Computed values

With r2SCAN, we obtain for FeSi (iron monosilicide) (space group #62) a D_calc of 5.79 g cm⁻³, a signed distance to the hull of all other phases (positive above) of 99 meV per atom, a cohesive energy of the solid of 4.84 eV/atom and a total density of states (TDOS) at EF of 0.50 per eV per atom. Experiment gives FeSi (P213) a density of 6.1 g/cm³.
Calculations on LuNiAs (space group #194) (no spin) with r2SCAN yield a V/N of 17.2 A^3/atom.